The cell's unreacted Si-H bonds (8, held in place) around the step AsH3(g) → AsH2* + H* (at two bonded surface atoms (bare Si and bare Si)) on Si(110) surface with all other sites capped by H (cell covering 1.3 square nanometres) was studied in PBEsol Born charges (remark: not checked against measurements; the product may have lower forms; rough, from few k-points), where its total IR intensity of their stretching modes after the reaction step (electric field normal to the surface) equals 50 km/mol.